crystal, case, functional, remark, result
glassy Nb2O5, "one triplet O2 molecule, at one cell's bottleneck, in a ring of 5 Nb and 5 O atoms, centred 2.16 Å from the nearest atom of the undisturbed glass, closest contact O to O 2.47 Å", rev-vdW-DF2 on r2SCAN+rVV10 geometries, not checked against measurements; a learned potential made the glass; the search can miss sites where the gas takes an electron or reacts, "gas permeation barrier, taken as the maximum insertion energy along the easiest path through the glass with respect to the free gas 1.46 eV; E_a for diffusion (highest transition state on the easiest route through the glass vs. the most stable site) 1.46 eV"
glassy CaMgSi2O6, "one Ar atom, at one cell's bottleneck, in a ring of 1 Ca, 2 Mg, 3 Si and 6 O atoms, centred 1.53 Å from the nearest atom of the undisturbed glass, closest contact Ar to O 2.50 Å", r2SCAN+rVV10, not checked against measurements; a learned potential made the glass; bonds of the glass change, "gas permeation barrier, taken as the maximum insertion energy along the easiest path through the glass with respect to the free gas 3.38 eV; E_a for diffusion (highest transition state on the easiest route through the glass vs. the most stable site) 2.73 eV; ZPE correction to the permeation barrier 0.03 eV"
glassy GeS2, "one CO2 molecule, at the bottleneck of one simulation cell, centered 1.87 Å from the nearest atom of the unperturbed glass, shortest guest–host contact O···S 2.87 Å", r2SCAN+rVV10, not checked against measurements; a learned potential made the glass, "gas permeation barrier, taken as the maximum insertion energy along the easiest path through the glass with respect to the free gas 0.41 eV; ZPE correction to the permeation barrier 0.02 eV"
glassy Y2Si2O7, "one Kr atom, at one cell's bottleneck, in a ring of 4 Y, 1 Si and 5 O atoms, centred 1.51 Å from the nearest atom of the undisturbed glass, closest contact Kr to O 2.53 Å", PBE0-D3(BJ) on r2SCAN+rVV10 geometries, not checked against measurements; a learned potential made the glass; bonds of the glass change; counted from a lower form of the glass; a lower path may be missing, "gas permeation barrier, taken as the maximum insertion energy along the easiest path through the glass with respect to the free gas 4.52 eV; E_a for diffusion (highest transition state on the easiest route through the glass vs. the most stable site) 3.32 eV"